compound  case  method  result
gaseous Si(NEt2)  name: (diethylamido)silicon  ωB97M-V without VV10//ωB97X-D3(BJ)  dipole moment 2.35 D
gaseous ZnC5H13NO, the monomer of Zn4(dmae)4(Me)4  from the crystal with space group P42/n, 2 formula units per primitive cell  rev-vdW-DF2  dipole moment 4.01 D; lowest harmonic wavenumber 25 cm-1
gaseous SiH3F  -  PBE0-D3(BJ)  dipole moment 1.30 D; HOMO energy -9.79 eV; theoretical HOMO-LUMO gap 9.32 eV; zero-point energy 71.4 kJ/mol; standard entropy at 298 K 239 J/(mol K); harmonic wavenumber of the strongest infrared band 2250 cm-1
gaseous TaCl4(OPh)  -  PBE0-D3(BJ)  dipole moment 3.85 D; HOMO energy -7.36 eV; theoretical HOMO-LUMO gap 4.54 eV; zero-point energy 263.7 kJ/mol; standard entropy at 298 K 509 J/(mol K); harmonic wavenumber of the strongest infrared band 1311 cm-1
isolated system of one neutral boron atom and one neutral selenium atom  lowest electronic state found, positive if the Se end is positive  scalar-relativistic r2SCAN  dipole moment (0.35 Å apart) -1.01 D; dipole moment (0.4 Å apart) -1.78 D; dipole moment (0.45 Å apart) -0.88 D; dipole moment (0.5 Å apart) -0.65 D; dipole moment (0.6 Å apart) -0.49 D; dipole moment (0.7 Å apart) 0.34 D
gaseous Al(CH3)2Br  -  PBE0-D3(BJ)  dipole moment 2.15 D; HOMO energy -7.76 eV; theoretical HOMO-LUMO gap 6.97 eV; zero-point energy 189.0 kJ/mol; standard entropy at 298 K 363 J/(mol K)
isolated system of one neutral iodine atom and one neutral xenon atom  lowest electronic state found, positive if the Xe end is positive  scalar-relativistic r2SCAN  dipole moment (0.35 Å apart) 0.22 D; dipole moment (0.4 Å apart) 0.26 D; dipole moment (0.45 Å apart) 0.10 D; dipole moment (0.5 Å apart) -0.14 D; dipole moment (0.6 Å apart) 0.29 D; dipole moment (0.7 Å apart) -0.03 D
gaseous ScF3  name: scandium trifluoride  ωB97M-V without VV10//ωB97X-D3(BJ)  dipole moment 0.00 D
gaseous InMe(AsH3)  name: (arsine)(methyl)indium  ωB97M-V without VV10//ωB97X-D3(BJ)  dipole moment 1.29 D
gaseous TiCl3(NHMe)  -  PBE0-D3(BJ)  dipole moment 3.56 D; HOMO energy -8.00 eV; theoretical HOMO-LUMO gap 5.03 eV; zero-point energy 151.9 kJ/mol; standard entropy at 298 K 410 J/(mol K); harmonic wavenumber of the strongest infrared band 504 cm-1
gaseous WF6(OMe2)  -  PBE0-D3(BJ)  dipole moment 1.51 D; HOMO energy -7.60 eV; theoretical HOMO-LUMO gap 3.32 eV; zero-point energy 249.8 kJ/mol; standard entropy at 298 K 505 J/(mol K); harmonic wavenumber of the strongest infrared band 713 cm-1
isolated system of one neutral calcium atom and one neutral indium atom  lowest electronic state found, positive if the In end is positive  scalar-relativistic r2SCAN  dipole moment (0.6 Å apart) -3.36 D; dipole moment (0.7 Å apart) -2.78 D; dipole moment (0.8 Å apart) -2.52 D; dipole moment (0.9 Å apart) -3.00 D; dipole moment (1 Å apart) -3.83 D; dipole moment (1.1 Å apart) -4.66 D
isolated system of one neutral titanium atom and one neutral copper atom  lowest electronic state found, positive if the Cu end is positive  scalar-relativistic r2SCAN  dipole moment (0.2 Å apart) 1.51 D; dipole moment (0.25 Å apart) -1.09 D; dipole moment (0.3 Å apart) -1.18 D; dipole moment (0.35 Å apart) -1.24 D; dipole moment (0.4 Å apart) -2.59 D; dipole moment (0.45 Å apart) -2.30 D
isolated system of one neutral silicon atom and one neutral indium atom  lowest electronic state found, positive if the In end is positive  scalar-relativistic r2SCAN  dipole moment (2 Å apart) 0.78 D; dipole moment (2.2 Å apart) 1.04 D
gaseous NiCpCl  -  ωB97X-D3(BJ)  dipole moment 4.03 D
isolated system of one neutral krypton atom and one neutral molybdenum atom  lowest electronic state found, positive if the Mo end is positive  scalar-relativistic r2SCAN  dipole moment (1.3 Å apart) -0.17 D; dipole moment (1.4 Å apart) 0.30 D; dipole moment (1.5 Å apart) 0.23 D; dipole moment (1.6 Å apart) 0.08 D; dipole moment (1.8 Å apart) -0.35 D; dipole moment (2 Å apart) -0.85 D
gaseous Ba(C9H23N3)(C2H12B2N)2 (C9H23N3 has SMILES CN(C)CCN(C)CCN(C)C, C2H12B2N has SMILES [BH3-][N+]([BH3-])(C)C)  from the crystal with space group P21/c, 4 formula units per primitive cell  rev-vdW-DF2  dipole moment 7.24 D; mean Ba-N bond length 2.970 Å; mean Ba-B bond length 3.145 Å
an isolated pair of neutral Ar and Pb atoms  lowest electronic state found, positive if the Pb end is positive  scalar-relativistic r2SCAN  dipole moment (0.7 Å apart) -2.09 D; dipole moment (0.8 Å apart) -1.34 D; dipole moment (0.9 Å apart) -1.42 D; dipole moment (1 Å apart) -2.01 D; dipole moment (1.1 Å apart) -2.82 D; dipole moment (1.2 Å apart) -3.59 D
gaseous FeS  name: iron monosulfide  ωB97M-V without VV10//ωB97X-D3(BJ)  dipole moment 6.30 D
gaseous MoCl2(NH2)3  -  PBE0-D3(BJ)  dipole moment 1.87 D; HOMO energy -6.73 eV; theoretical HOMO-LUMO gap 3.83 eV; zero-point energy 213.7 kJ/mol; standard entropy at 298 K 397 J/(mol K); harmonic wavenumber of the strongest infrared band 538 cm-1
gaseous V(vinyl)4  -  PBE0-D3(BJ)  dipole moment 0.02 D; HOMO energy -6.53 eV; theoretical HOMO-LUMO gap 3.80 eV; zero-point energy 430.4 kJ/mol; standard entropy at 298 K 490 J/(mol K); harmonic wavenumber of the strongest infrared band 570 cm-1
gaseous B(OMe)3  name: trimethoxyborane  ωB97M-V without VV10//ωB97X-D3(BJ)  dipole moment 0.00 D
gaseous Sr(allyl)2  name: bis(allyl)strontium  ωB97M-V without VV10//ωB97X-D3(BJ)  dipole moment 0.91 D
gaseous Mo(OSi(OH)3)2Br2  -  ωB97X-D3(BJ)  dipole moment 4.65 D
isolated system of one neutral neon atom and one neutral chlorine atom  lowest electronic state found, positive if the Cl end is positive  scalar-relativistic r2SCAN  dipole moment (2.6 Å apart) -0.22 D; dipole moment (2.8 Å apart) -0.13 D
gaseous BiH2(tBu)  -  PBE0-D3(BJ)  dipole moment 1.06 D; HOMO energy -6.62 eV; theoretical HOMO-LUMO gap 6.07 eV; zero-point energy 349.8 kJ/mol; standard entropy at 298 K 376 J/(mol K); harmonic wavenumber of the strongest infrared band 1810 cm-1
gaseous GeCl4  from the crystal with space group P21/c, 4 formula units per primitive cell  rev-vdW-DF2  dipole moment 0.00 D; lowest harmonic wavenumber 117 cm-1; mean Ge-Cl bond length 2.132 Å
an isolated pair of neutral Na and Pb atoms  lowest electronic state found, positive if the Pb end is positive  scalar-relativistic r2SCAN  dipole moment (1.2 Å apart) -0.55 D; dipole moment (1.3 Å apart) -0.69 D; dipole moment (1.4 Å apart) -0.94 D; dipole moment (1.5 Å apart) -1.31 D; dipole moment (1.6 Å apart) -1.77 D; dipole moment (1.8 Å apart) -2.84 D
isolated system of one neutral magnesium atom and one neutral hafnium atom  lowest electronic state found, positive if the Hf end is positive  scalar-relativistic r2SCAN  dipole moment (0.6 Å apart) 1.22 D; dipole moment (0.7 Å apart) 1.29 D; dipole moment (0.8 Å apart) 1.22 D; dipole moment (0.9 Å apart) 1.10 D; dipole moment (1 Å apart) 2.63 D; dipole moment (1.1 Å apart) 2.04 D
gaseous Si(CH2SiMe3)F3  name: trifluoro(trimethylsilylmethyl)silane  ωB97M-V without VV10//ωB97X-D3(BJ)  dipole moment 2.89 D
gaseous SiBr3OCHO  -  ωB97X-D3(BJ)  dipole moment 1.56 D
gaseous Ge(OSiMe3)4  -  PBE0-D3(BJ)  dipole moment 0.01 D; HOMO energy -7.95 eV; theoretical HOMO-LUMO gap 7.53 eV; zero-point energy 1215.0 kJ/mol; standard entropy at 298 K 922 J/(mol K); harmonic wavenumber of the strongest infrared band 949 cm-1